Simulation summary

| Crystal | Symmetry | System | expt. | Functional | Remark | Result |
|---|---|---|---|---|---|---|
| cubic Sc2Pd6B | Fm-3m | - | - | SevenNet-0 (machine-learned potential) | - | volume per atom 15.3 Å³ per atom |
| tetragonal Ba2PtHgN | P4/mmm | - | - | DFT (PBEsol) | - | volume per atom 25.5 Å³ per atom |
| CsNiO2 | Cmcm | spins ferromagnetic | - | DFT (PBEsol) | - | magnetization M 0.25 μB per atom |
| monoclinic Eu2Pt6Si | C2/m | - | - | EV93 | - | calculated band gap 0.00 eV |
| tetragonal WPd4 | I4/m | - | - | SevenNet-l3i5 (machine-learned potential) | - | isotropic shear modulus μ (Hill approximation) 54.91 GPa; modulus of elasticity (Hill average) 151.0 GPa; stiffness matrix element C11 273.4 GPa; stiffness matrix element C12 160.5 GPa; stiffness matrix element C13 176.1 GPa; stiffness matrix element C33 235.1 GPa |
| Cs3RbOI2 | Immm | +2% biaxial strain in the (001) plane | - | DFT (LDA) | - | volume per atom 42.0 Å³ per atom |
| rhombohedral MgLa2HfO6 | R3 | - | - | DFT (PBEsol) | - | calculated direct gap Eg,dir 4.552 eV |
| BaCuAs | I41md | - | - | r2SCAN-L | doubtful: it includes the strain energy of another functional's geometry | ΔEf -0.84 eV atom⁻¹ |
| hexagonal SrHOCl | P63mc | biaxial ε∥ = +1.5%, (11-20) plane | - | MACE-MPA-0 (machine-learned potential) | - | strain energy Es 1.580 meV atom⁻¹; average in-plane stress (tensile positive) 0.854 GPa |
| tetragonal Ti5Ni3 | P4/mmm | biaxial ε∥ = +2.4%, (001) plane | - | MS0 | - | electronic DOS in a window of about ±0.2 eV centered on the Fermi energy 0.927 states/eV per atom |
| CaPdSnGe | R3m | on the lattice of CaPdGaGe | - | DFT (PBEsol) | - | calculated band gap 0.00 eV |
| orthorhombic MnIrNiAl | Pmmm | - | - | DFT (r2SCAN) | doubtful: it relaxed to a cell whose proportions differ from the given one's by over 8% | magnetization M 1.18 μB per atom |
| monoclinic Zn3Pb5S8 | Pm | - | - | hybrid DFT (HSE06) | - | volume per atom 27.1 Å³ per atom |
| orthorhombic V2Ni3 | Cmcm | - | - | DFT (r2SCAN) | - | bulk modulus K 216 GPa |
| 4H-elemental silicon | - | - | Si (Fd-3m): shear modulus 65 GPa; Si (phase not stated): Young's modulus 160 GPa (membrane material) | DFT (PBEsol) | - | isotropic shear modulus μ (Hill approximation) 60.91 GPa; modulus of elasticity (Hill average) 150.2 GPa; stiffness matrix element C11 183.6 GPa; stiffness matrix element C12 55.79 GPa; stiffness matrix element C13 41.11 GPa |
| SnGeBi4Se8 | - | 2D sheet, isotropic in-plane strain of +4% | - | mTASK | doubtful | E_vac − EF 5.94 eV |
| triclinic Mg3ZnPb2S4Se2 | P1 | - | - | DFT (r2SCAN) | - | calculated band gap 2.18 eV |
| Au2In4Sn | I4mm | - | - | DFT (r2SCAN) | - | cell parameter a 3.301 Å; unit-cell edge length c 29.96 Å; mass per unit volume 9.886 g/cc; average nearest-neighbor distance ⟨dNN⟩ 3.028 Å; minimum first-shell distance around In 2.973 Å; longest In–X distance (X = first-shell neighbor) 3.750 Å |
| Pd10SeS7 | P1 | - | - | hybrid DFT (HSE06) | doubtful: it includes the strain energy of another functional's geometry | ΔEf -0.36 eV atom⁻¹ |
| monoclinic Ge2Sb4SeTe7 | Pm | - | - | r2SCAN+rVV10 | - | cell parameter a 7.297 Å; b lattice parameter 4.218 Å; unit-cell edge length c 14.16 Å; mass per unit volume 6.209 g/cc; average nearest-neighbor distance ⟨dNN⟩ 2.946 Å; conventional unit cell angle β 100.0 ° |
| Sr3Mg2Ag2Bi4 | P-3m1 | +2.4% biaxial strain in the (0001) plane | - | DFT (r2SCAN) | - | cell parameter a 4.987 Å; unit-cell edge length c 16.43 Å; mass per unit volume 6.396 g/cc; average nearest-neighbor distance ⟨dNN⟩ 3.079 Å; minimum first-shell distance around Bi 2.880 Å; longest Bi–X distance (X = first-shell neighbor) 3.022 Å |
| rhombohedral ordered GaSe0.5S0.5 | R3m | ordered R3m structure with 50% unlike-atom pairs | - | PBEsol+D3(BJ) | doubtful: it includes the strain energy of another functional's geometry | ΔEf -0.60 eV atom⁻¹ |
| Ge6SnSSe6 | R3m | - | - | TM | doubtful: the gap is so narrow that the bands may be crossed or inverted | calculated direct gap Eg,dir 0.404 eV |
| Ir2PtNi | Pmm2 | - | - | optB88-vdW | doubtful: it includes the strain energy of another functional's geometry | relative energy vs. the I-4m2 polymorph -2.85 meV atom⁻¹ |